DFT results

According to r2SCAN, NiCo2 in Cm (ε_[001] = +2%, uniaxial) has a density of states within about 0.2 eV of the Fermi level of 0.829 states/eV per atom, a spin polarisation near the Fermi level of -69.47 %, a largest spin moment on one atom of 1.904 μB, an energy relative to the unstrained cell of 3.268 meV/atom and a uniaxial stress, positive in tension of 5.027 GPa.
At the PBE level, an ultrathin sheet of MoTiSeTe3 (in the WMoSeTe3 lattice) shows a density of states within about 0.2 eV of the Fermi level of 0.700 states/eV per atom.
According to LDA, an ultrathin sheet of ZrSeTe (biaxial in-plane strain ε = -2%) has a density of states within about 0.2 eV of the Fermi level of 0.308 states/eV per atom, an energy relative to the unstrained cell of 6.364 meV/atom and a mean in-plane stress, positive in tension of -1.272 N/m.
At the PW91 level, TaZrC2 in R-3m (+2.4% [0001] uniaxial strain, lateral dimensions fixed) shows a density of states within about 0.2 eV of the Fermi level of 0.290 states/eV per atom and a mean Fermi velocity of 7.172 10⁵ m/s.
According to rSCAN, Mg5Li3 in P3m1 has a density of states within about 0.2 eV of the Fermi level of 0.385 states/eV per atom.
At the LDA level, Ag5NiSn2 in Pmm2 (+2% uniaxial strain along [100], other dimensions held) shows a density of states within about 0.2 eV of the Fermi level of 0.351 states/eV per atom and a uniaxial stress, positive in tension of 3.563 GPa.
According to LDA, Tl2ScP2As in P-6m2 has a density of states within about 0.2 eV of the Fermi level of 0.302 states/eV per atom.
At the rSCAN level, Ni3Co3FeMn in P4mm shows a density of states within about 0.2 eV of the Fermi level of 0.689 states/eV per atom, a spin polarisation near the Fermi level of -54.43 % and a largest spin moment on one atom of 3.579 μB.
According to optB88-vdW, Li2BC2 in I4/mmm has a density of states within about 0.2 eV of the Fermi level of 0.265 states/eV per atom.
According to PBE, an ultrathin sheet of VZr2S4Se2 has a density of states within about 0.2 eV of the Fermi level of 0.468 states/eV per atom, a spin polarisation near the Fermi level of 91.12 % and a largest spin moment on one atom of 1.115 μB.
According to PBE, TiW2Ta2 in Cm (-2.4% uniaxial strain along [001]) has a density of states within about 0.2 eV of the Fermi level of 1.104 states/eV per atom, an energy relative to the unstrained cell of 6.861 meV/atom and a uniaxial stress, positive in tension of -5.416 GPa.
According to PBE, MoTi in R-3m has a density of states within about 0.2 eV of the Fermi level of 1.266 states/eV per atom and a mean Fermi velocity of 4.100 10⁵ m/s.